Task: estimate the LDA result for β-Li3N.
Answer: conduction-band effective mass 0.32 m₀

Q: What does HSE06 give for ScYO3 [Pmn2_1, #31]?
A: The conduction-band effective mass is 0.68 m₀.

Q: What does GLLB-SC give for HgCd2Mg3Te6 [Cm, #8]?
A: The conduction-band effective mass is 0.14 m₀.

Task: estimate the r²SCAN result for Li2CdSTe [P3m1] (+4.5% biaxial strain in the (0001) plane, other dimensions held).
Answer: conduction-band effective mass 0.17 m₀

Task: estimate the PBEsol result for Zn3HgPb3S7 [R3m, #160].
Answer: conduction-band effective mass 0.83 m₀

Task: estimate the vdW-DF-C09 result for 2H-AlCuO2 [P6_3/mmc, #194] (+2.4% [11-20] uniaxial strain).
Answer: conduction-band effective mass 0.65 m₀

Task: estimate the TPSS result for RbCaH3 [Pm-3m].
Answer: conduction-band effective mass 0.51 m₀

Task: estimate the MS2 result for a freestanding sheet of ZrS2.
Answer: conduction-band effective mass 0.54 m₀

Q: What does r²SCAN give for Bi2LaO4Cl [P4/mmm, #123] ((001) in-plane biaxial strain of +1%)?
A: The conduction-band effective mass is 0.30 m₀.

Q: What does r²SCAN give for Nb2LiKSe6 [R3, #146]?
A: The conduction-band effective mass is 1.10 m₀.

Task: estimate the PBEsol result for Ga2SeSTe [Cc, #9].
Answer: conduction-band effective mass 0.35 m₀

Q: What does r2SCAN+D3(BJ) give for C6H11NO2 [Pna2_1, #33] (P = 6 GPa)?
A: The conduction-band effective mass is 1.85 m₀.

Task: estimate the r²SCAN result for BaNa2GeSSe3 [Cmm2].
Answer: conduction-band effective mass 0.49 m₀

Task: estimate the LDA result for delafossite CuScO2 [R-3m, #166].
Answer: conduction-band effective mass 0.70 m₀

Q: What does PBEsol give for Li3MoO3Cl3 [R3]?
A: The conduction-band effective mass is 3.77 m₀.

Task: estimate the PBEsol result for SrTi3O7 [P21/m] (+2% uniaxial strain along [100]).
Answer: conduction-band effective mass 1.51 m₀